DFT results

BaHfH6 (C2/m, no. 12)
functional: DFT (LDA)
Ba-site bond length averaged over the 8 nearest neighbours: 2.486 angstrom